DFT results

- VRu5Co4 in P4/mmm, #123: GGA-PBEsol ρ 10.74 g cm⁻³, mean nearest-neighbour distance 2.497 Å, lattice constant a 2.990 Å, c-axis lattice parameter 13.70 Å, mean first-shell distance ⟨R⟩ for the Ru site 2.613 Å
- InGaP2 in Amm2, #38: GGA-PBEsol ρ 4.518 g cm⁻³, mean nearest-neighbour distance 2.410 Å, lattice constant a 8.011 Å, lattice parameter b 8.000 Å, c-axis lattice parameter 11.31 Å
- zinc-blende SiGe in F-43m: GGA-PBEsol ρ 3.936 g cm⁻³, mean nearest-neighbour distance 2.399 Å, lattice constant a 5.539 Å, closest interatomic contact involving silicon 2.399 Å
- PdSiAs in F-43m: GGA-PBEsol ρ 6.646 g cm⁻³, mean nearest-neighbour distance 2.571 Å, lattice constant a 5.937 Å, average of the 8 shortest interatomic distances from the Pd site 2.571 Å
- Cd6SSe2Te3 in C2, #5: GGA-PBE ρ 6.568 g cm⁻³, mean nearest-neighbour distance 2.748 Å, lattice constant a 7.176 Å, lattice parameter b 12.91 Å, c-axis lattice parameter 7.245 Å, angle β between the conventional lattice vectors a and c 110.0 degrees
- Mg4GeSiO8 in F-43m, #216: GGA-PBEsol ρ 3.968 g cm⁻³, mean nearest-neighbour distance 1.818 Å, lattice constant a 8.171 Å, average of the 4 shortest interatomic distances from the Ge site 1.779 Å
- LiCu in Pm-3m: GGA-PBE ρ 4.553 g cm⁻³, mean nearest-neighbour distance 2.556 Å, lattice constant a 2.951 Å, average of the 8 shortest interatomic distances from the Cu site 2.556 Å
- ZrHfS2Se2 in P-3m1, #164: PBE+D3(BJ) ρ 5.938 g cm⁻³, mean nearest-neighbour distance 2.612 Å, lattice constant a 3.671 Å, c-axis lattice parameter 11.78 Å, average of the 6 shortest interatomic distances from the Hf site 2.660 Å